Calculated properties

1. PtNiAlAs (Pmn21): DFT (PBEsol) density of electronic states g(E) within roughly 0.2 eV on either side of the Fermi level 0.318 states/eV per atom